Calculated properties

## MgPd5Ag4 (space group P4/mmm)
DFT-PBEsol results
mean atomic volume: 16 Å³/atom

## CaMgTaN3 (space group P21/m)
DFT-r2SCAN results
mean atomic volume: 12 Å³/atom

## Al2InGaSe2S2 (space group Cm)
rev-vdW-DF2 results
mean atomic volume: 24 Å³/atom

## YAu4Ag2 (space group I4/mmm)
PET-OMAD-S (machine-learned potential) results
mean atomic volume: 19 Å³/atom

## TeBiCl (space group Cmc2_1)
HSE06+D3 results
mean atomic volume: 34 Å³/atom

## Ni3AuInBi (space group P3m1)
r²SCAN+rVV10 results
mean atomic volume: 15 Å³/atom

## LaY2PS2 (space group P1)
DFT-PBEsol results
mean atomic volume: 22 Å³/atom

## Pt2BiSbAs2 (space group P2_1)
SevenNet-l3i5 (machine-learned potential) results
mean atomic volume: 22 Å³/atom

## Ba3OsRu2Rh3P6 (space group F222)
DFT-r2SCAN results
mean atomic volume: 20 Å³/atom

## ScAlGe (space group C2/m)
DFT-PBEsol results
mean atomic volume: 18 Å³/atom

## Cs2PdTe2 (space group C2/m)
DFT-HSE06 results
mean atomic volume: 39 Å³/atom

## UAu2Al2 (space group Cmme)
MS0 results
remark: not the ground state
mean atomic volume: 19 Å³/atom